Simulation summary

Compound  Symmetry  System  Theory  Remark  Result
cubic Mg6 O8 Ti1  Fm3̄m  magnesium-site gallium, x_Ga = 16.7%  LDA+SOC  doubtful  net spin moment of the cell 0.270 μB; largest spin moment on one atom 0.228 μB; largest orbital moment on one atom, in size 0.006 μB
hexagonal Al3 Au2 Hf3 Rh1  P6̄2m  -  PET-MAD-S 1.6 (machine-learned potential)  -  bulk modulus 147 GPa
rhombohedral Cd4 Hg2 S1 Se5  R3  mercury-site aluminum (site 1 of 2), 1/4 substitution  DFT-r2SCAN  -  substitution energy -0.90 eV
monoclinic Br1 Cl2 Li1 Mg1  P2₁/m  neutral magnesium-site vacancy, 30-atom cell, chemical potentials of the pure elements  DFT-PBEsol  -  formation energy 6.76 eV
monoclinic Ga2 Se1 Te1  P2/m  -  r²SCAN+D3(BJ)  -  hole mass (harmonic mean over directions) 0.245 m_e
orthorhombic Sr1 Zn1  Pnma  (001)-oriented surface, 9.3 Å thick film  DFT-r2SCAN  -  surface energy 0.55 J/m²
orthorhombic Fr1 Na2 P1  Pmmn  -  HSE12s  -  calculated band gap 0.58 eV
tetragonal Al1 Ru2 Ti1  P4/mmm  (110)-oriented surface, 8.5 Å thick film  DFT (LDA)  -  work function 4.86 eV
FeB-type TiSi  -  titanium-site antimony, 1/16 substitution  DFT-r2SCAN  -  density of states within about 0.4 eV of the Fermi level 0.452 states/eV per atom
monoclinic Ge2 Pd1 Pt7 Si6  Pm  neutral platinum-site vacancy (site 4 of 7), supercell of 32 atoms  AM05  -  density of states within about 0.4 eV of the Fermi level 0.271 states/eV per atom
monoclinic Al1 In2 Sr2  C2/m  (100)-oriented surface, 10.4 Å thick film  HSE12  doubtful: it includes the strain energy of another functional's geometry  surface energy 0.90 J/m²
tetragonal Co5 Pd1  P4/mmm  -  MEAM (force field)  without LO-TO splitting  highest zone-center phonon 296 cm⁻¹